{"compound": "a free-standing (001) film of 8 cation layers cut from monoclinic (P21/c) Hf0.5Zr0.5O2", "system": "Hf and Zr in alternate planes, bare", "method": "r²SCAN+rVV10", "remark": "not checked against measurements", "cation layer 7 effective coordination number (layers numbered from the higher-vacuum-level side)": 6.3, "cation layer 8 effective coordination number (layers numbered from the higher-vacuum-level side)": 4.9}
{"compound": "aqueous cleavage of the Si-O bond of Si(OH)-O at a corner of the prism Si6O9, on the edge between its two triangles, whose other corners bear H (a cluster model of SiO2) by water (helped by H3PO4)", "system": "3 further explicit waters, etchant at 1 mol/L, associative path", "method": "r²SCAN-D4/SMD//B3LYP-D4", "remark": "this method missed its lab check", "effective activation Gibbs energy at 25 °C (maximum rise above the lowest preceding minimum, reactants included) [kJ mol⁻¹]": 85.8, "log10(k_Eyring/s⁻¹) per bond at 25 °C with 1 mol/L etchant": -2.2}
{"compound": "amorphous Al2O3 with 7.2 OH per nm²", "system": "reaction [C5H7O2]* + Mo(C6H6)2 → [C5H7O2]Mo(C6H6)* + C6H6 at a full inhibitor layer of acetylacetone (enol) (bound by Hacac + OH* → C5H7O2* + H2O; 3.6 per nm²), less one molecule per cell,, 1.11 nm² cell, gas at 10 Pa", "method": "transition-state theory on rev-vdW-DF2//r²SCAN+rVV10", "remark": "not checked against measurements; a lower path may exist; an unconfirmed saddle; one patch of a glass that a learned potential made; the slab has a lower form; with estimated vibrations", "Arrhenius activation energy referenced to the adsorbed state at 250 °C [eV]": 2.30, "log10(k/s⁻¹) from the adsorbed state at 250 °C": -8.7, "lg(k_rev/s⁻¹), T = 250 °C": 0.7}
{"compound": "a-InGaZnO4 model prepared by cooling at 270 K/ps", "system": "In atom (with a share of the trapped electrons; neighbours O at 2.09, 2.27, 2.28 and 2.39 Å; nearest metal Zn at 2.77 Å; 1.59 Å from the defect) at an O vacancy (charge 0; the missing O was bonded to 1 In, 1 Ga and 2 Zn; nearest metals In at 1.6 Å, Zn at 1.8 Å, Ga at 2.3 Å, Zn at 2.8 Å and Ga at 3.4 Å)", "method": "HSE06 ΔSCF on r²SCAN geometries", "remark": "not checked against measurements; a learned potential made the glass", "In 3d core-level shift (CLS) from the mean In binding energy in the pristine film [eV]": -0.38}
{"compound": "perovskite compound PbTiO3", "system": "(001) film at +2% biaxial strain, space group Amm2", "method": "PBEsol", "remark": "not checked against measurements", "elastic strain energy relative to the stress-free state [meV per formula unit]": 56.3, "average in-plane stress σ_avg (> 0 for tension) [GPa]": 3.0}
{"compound": "3-hexyne adsorbed on α-cristobalite SiO2(101) with 2.4 OSiMe3 and 2.4 OH per nm²", "system": "coverage 0.61 per nm², intact", "method": "RPBE-D3//r²SCAN+rVV10", "remark": "not checked against measurements; distant slab atoms move, so it may depend on the cell's size; one of several forms of this termination; at best metastable, as a reacted form is lower in r2SCAN+rVV10", "electronic adsorption energy ΔE_ads, exothermic negative [eV]": -0.68}
{"compound": "amorphous In-Ga-Zn-O (In:Ga:Zn = 5:1:3)", "system": "O atom (bonded to 2 In and 2 Zn; 2.91 Å from the defect) at interstitial H (charge +1; as a hydroxyl; nearest metals Zn at 2.3 Å, Zn at 2.6 Å, In at 2.6 Å, In at 2.6 Å and Ga at 2.8 Å)", "method": "LAK on r²SCAN geometries", "remark": "such values missed their lab check; a learned potential made the glass", "¹⁷O quadrupolar coupling constant C_Q [MHz]": 3.50}
{"compound": "cubic AlRu", "space_group": "Pm-3m", "system": "in shear on (110) along [1-10], other stresses relaxed", "method": "r2SCAN", "length of the most stretched Ru–Ru bond at 17.5% shear strain [Å]": 3.286, "length of the most stretched Ru–Ru bond at 21% shear strain [Å]": 3.356, "length of the most stretched Ru–Ru bond at 23.5% shear strain [Å]": 3.407, "length of the most stretched Ru–Ru bond at 24.5% shear strain [Å]": 3.430, "length of the most stretched Ru–Ru bond at 25.4% shear strain [Å]": 3.451, "length of the most stretched Ru–Ru bond at 26.2% shear strain [Å]": 3.472}
{"compound": "Al(hfac)(CH3) adsorbed on Ru(0001)", "system": "hfac: hexafluoroacetylacetonate", "method": "rev-vdW-DF2", "sum of net atomic Bader charges over the adsorbate [e]": -0.44, "ΔΦ (after minus before adsorption) at one adsorbate per 1.59 nm² [eV]": 0.03, "maximum harmonic vibrational wavenumber of the adsorbate [cm⁻¹]": 3051}
{"compound": "alpha-As2Se3", "system": "F in an interstitial position", "method": "r²SCAN+rVV10 with HSE06 band edges", "remark": "a lower state may be missing; such peaks were too low in GaN", "luminescence band maximum for radiative capture of an electron by the defect with charge 0 [eV]": 1.09}
{"compound": "amorphous In-Ga-O with In:Ga = 1:1", "system": "Ga atom (neighbours O at 1.84, 1.95, 1.97, 1.98 and 2.02 Å; nearest metal Ga at 2.82 Å; 2.48 Å from the defect) at an O vacancy (charge +2; the missing O was bonded to 1 In and 3 Ga; nearest metals In at 2.0 Å, Ga at 2.3 Å, Ga at 2.5 Å, Ga at 2.6 Å and Ga at 2.9 Å)", "method": "r2SCAN", "remark": "such values missed their lab check; a learned potential made the glass", "⁷¹Ga C_Q [MHz]": 25.4, "electric-field-gradient (EFG) asymmetry η": 0.68}
{"compound": "solid Zr(C6H8B)(C7H7) (C6H8B has SMILES CB1C=C[CH-]C=C1, C7H7 has SMILES C1=CC=C[CH-]C=C1)", "system": "molecular crystal, space group Pbca, 8 formula units per primitive cell", "method": "rev-vdW-DF2", "remark": "this method missed its lab check on differences between like compounds; this functional's sublimation energies depend on the pseudopotentials", "static sublimation energy without vibrational contributions [kJ mol⁻¹]": 115.2, "approximate solid-to-gas enthalpy change at 298 K (static energy change − 2RT) [kJ mol⁻¹]": 110.2, "negative of the intermolecular lattice energy [kJ mol⁻¹]": 117.7, "negative of the monomer deformation energy in the crystal (−E_def) [kJ mol⁻¹]": -2.5}
{"compound": "beta-Si3N4", "system": "Mg-on-Si substitution, charge 0, spin 1, about Cs symmetry, nucleus: N with 3 Si at 1.74 to 1.77 Å, 2.84 Å from the atom with the most spin, mean of 2 alike", "method": "HSE06", "spin-up minus spin-down p occupation in the atom's PAW sphere [electrons]": 0.065}
{"compound": "orthorhombic HfO2", "space_group": "Pca21", "system": "Ta-on-Hf substitution, in its lowest form at each charge", "method": "HSE06", "remark": "not checked against measurements", "formation energy change ΔE_form at the VBM for defect charge +1 and a -1.5% hydrostatic change in cell volume [meV]": -76, "formation energy change ΔE_form at the VBM for defect charge +1 and a +1.5% hydrostatic change in cell volume [meV]": 63, "formation enthalpy change of the defect in charge state +1 with -2% equibiaxial strain in the (001) plane, Fermi energy at the valence-band edge [meV]": -113, "formation enthalpy change of the defect in charge state +1 with +2% equibiaxial strain in the (001) plane, Fermi energy at the valence-band edge [meV]": 63, "change in defect formation energy at -1% strain under uniaxial stress along [100], charge state +1, Fermi level at the VBM [meV]": 8, "change in defect formation energy at +1% strain under uniaxial stress along [100], charge state +1, Fermi level at the VBM [meV]": -15}
{"compound": "amorphous In-Zn oxide (In:Zn = 1:2)", "system": "Zn atom (bonded to 4 O; 3.92 Å from the defect) at an O vacancy (charge 0; the missing O was bonded to 2 In and 2 Zn; nearest metals In at 1.5 Å, Zn at 1.9 Å, In at 2.6 Å, Zn at 3.0 Å and Zn at 3.0 Å)", "method": "r2SCAN", "remark": "not checked against measurements; a learned potential made the glass; with the core hole its sign may differ", "Zn 1s BE shift (initial state only) vs. mean Zn BE of the defect-free film [eV]": 0.29, "change in the atom's initial-state Zn 1s binding energy on introducing the defect [eV]": -0.06}
{"compound": "reaction ScCp2Cl(g) + 12 Al(CH3)2Cl(g) → Al3Sc(s) + 2 AlCp(g) + 6 Al(CH3)Cl2(g) + AlCl(g) + 18 CH3(g)", "method": "ωB97M(2) with measured sublimation enthalpies and rev-vdW-DF2's formation energy of the solid", "remark": "the same calculation in ωB97M-V missed its lab check", "enthalpy of reaction at 298 K [eV]": 36.92}
{"compound": "stepped 4H-SiC(0001) surface with bilayer steps, H-terminated except at the reaction site", "system": "reaction PH3(g) → PH2* + H* (dissociative adsorption; PH2 goes to the Si atom and H to the C atom) at an atom of a step's edge and a top atom bonded to it (bare C and bare Si), 2.62 nm² cell", "method": "transition-state theory on RPBE//r²SCAN+rVV10", "remark": "r2SCAN+rVV10 missed its lab check on barriers", "log10 of the rate in s⁻¹ per unoccupied site for gas-phase reactant at 1 Torr crossing the barrier at 1100 °C": 1.9, "log10 of the rate in s⁻¹ per unoccupied site for gas-phase reactant at 1 Torr crossing the barrier at 1350 °C": 2.1, "log10 of the rate in s⁻¹ per unoccupied site for gas-phase reactant at 1 Torr crossing the barrier at 1600 °C": 2.3, "log10(k/s⁻¹) from the adsorbed state at 1100 °C": 10.4}
{"compound": "Mg and Ti co-doped wurtzite Al0.67Sc0.33N (4.17% and 4.17% of cation sites, respectively)", "system": "stress-free, one quasi-random Al28Sc16Ti2Mg2N48 cell", "method": "LDA", "remark": "the same calculation in r2SCAN+rVV10 missed its lab check", "electronic dielectric constant in the basal plane": 5.56, "high-frequency relative permittivity ε∞ along c": 5.95}
{"compound": "pristine Mo(110)", "system": "ordered monolayer of the phosphonic acid C18H39O3P (R-PO(OH)2 → RPO3* + H2, R = octadecyl)", "method": "rev-vdW-DF2", "remark": "this kind of calculation missed its lab check", "grafting density giving the lowest per-molecule energy (of 3.58, 4.09 and 4.77) [molecules/nm²]": 3.58}
{"compound": "the reactant complex of the gas-phase ligand exchange SiH(N(CH3)2)3 + AlH3 → SiH2(N(CH3)2)2 + AlH2(N(CH3)2)", "system": "singlet", "method": "ωB97X-D3(BJ)", "interatomic distance R(Si-N) for the bond cleaved during the reaction [Å]": 1.82, "bond order (Mayer) of the Si–N bond broken on going from reactants to products": 0.84, "interatomic distance R(Al-H) for the bond cleaved during the reaction [Å]": 1.60, "bond order (Mayer) of the Al–H bond broken on going from reactants to products": 0.92, "d(Si–H) for the bond formed by the reaction [Å]": 3.43, "Mayer bond order of the Si–H bond formed in the reaction": 0.02}
{"compound": "monoclinic ZrO2(001) on amorphous SiO2", "system": "O atom (bonded to 1 Si at 1.62 Å and 2 Zr at 2.20 to 2.28 Å; at the interface) in a stack", "method": "PBEsol ΔSCF on HSE06 geometries", "remark": "atoms' shifts narrowly missed their lab check; one small model of the interface", "O 1s core-electron binding energy (CEBE) minus its mean inside the monoclinic ZrO2 [eV]": 0.76, "initial-state part of the O 1s shift (relative to the mean line inside the monoclinic ZrO2) [eV]": -0.05, "final-state (screening) part of the O 1s shift (relative to the mean line inside the monoclinic ZrO2) [eV]": 0.81}
{"compound": "pristine Ta(110)", "system": "ordered monolayer of the thiol C8H18S (R-SH → RS* + ½ H2, R = octyl), 5.21 molecules per nm², 2 per cell", "method": "rev-vdW-DF2", "remark": "not checked against measurements", "average reaction energy per adsorbate (uncoated surface and gas as reference, negative = favourable) [eV]": -3.18, "monolayer formation energy per unit area from the uncoated surface and the gas (negative if favourable) [eV/nm²]": -16.6, "work function of the unfunctionalized surface [eV]": 5.02}
{"compound": "bixbyite In2O3", "system": "Ga-on-In substitution, on the In site with 6 O neighbours at a mean 2.18 Å, net spin 1 μB at charge +1 and 0 μB at charge 0", "method": "HISS", "remark": "from an extrapolated curve; such values missed their lab check", "lattice relaxation energy in charge state +1, starting from the relaxed structure of charge state 0 [eV]": 1.17, "Huang-Rhys parameter for charge state +1, from the relaxed geometry of charge state 0": 37}
{"compound": "amorphous In-Zn-O with In:Zn = 1:3", "system": "O atom (neighbours Zn at 1.89 Å (which has 4 O), Zn at 1.98 Å (5 O), In at 2.13 Å (6 O), In at 2.22 Å (4 O); 3.19 Å from the defect) at an O vacancy (charge 0; the missing O was bonded to 2 In and 2 Zn; nearest metals Zn at 1.5 Å, In at 1.9 Å, In at 2.4 Å, Zn at 2.6 Å and Zn at 3.0 Å), 1 eV broadening, energy scale calibrated to ZnO's measured peak", "method": "r²SCAN with a full core hole", "remark": "not checked against measurements; a learned potential made the glass; it may ionize in a larger cell; includes a lasting rearrangement of the glass", "cross section at the 1st of 2 maxima in the O K-edge NEXAFS spectrum [Mb]": 0.98, "O K-edge XAS intensity at the top of peak 2 of 2 (as a cross section) [Mb]": 0.39}